{"compound": "LiP5", "space_group": "Pna21", "system": "electrons", "method": "r²SCAN+SOC", "Seebeck coefficient at 900 K (doping 1e+18 per cm³) [μV/K]": -681, "Seebeck coefficient at 900 K (doping 1e+19 per cm³) [μV/K]": -483, "Seebeck coefficient at 900 K (doping 1e+20 per cm³) [μV/K]": -291, "Seebeck coefficient at 900 K (doping 1e+21 per cm³) [μV/K]": -132}
{"compound": "CdSO4", "space_group": "Cmcm, No. 63", "system": "electrons", "method": "r²SCAN+SOC", "Seebeck coefficient at 900 K (doping 1e+18 per cm³) [μV/K]": -532, "Seebeck coefficient at 900 K (doping 1e+19 per cm³) [μV/K]": -336, "Seebeck coefficient at 900 K (doping 1e+20 per cm³) [μV/K]": -154}
{"compound": "β-Si3N4", "space_group": "P63/m", "system": "electrons", "method": "HSE06+SOC", "Seebeck coefficient at 900 K (doping 1e+18 per cm³) [μV/K]": -667, "Seebeck coefficient at 900 K (doping 1e+19 per cm³) [μV/K]": -470, "Seebeck coefficient at 900 K (doping 1e+20 per cm³) [μV/K]": -287, "Seebeck coefficient at 900 K (doping 1e+21 per cm³) [μV/K]": -167}
{"compound": "WCa3O6", "space_group": "P21/c, No. 14", "system": "holes", "method": "HSE06+SOC", "remark": "The holes are so heavy that they may hop rather than move in bands, which the calculation assumes", "Seebeck coefficient at 900 K (doping 1e+18 per cm³) [μV/K]": 860, "Seebeck coefficient at 900 K (doping 1e+19 per cm³) [μV/K]": 662, "Seebeck coefficient at 900 K (doping 1e+20 per cm³) [μV/K]": 464, "Seebeck coefficient at 900 K (doping 1e+21 per cm³) [μV/K]": 264}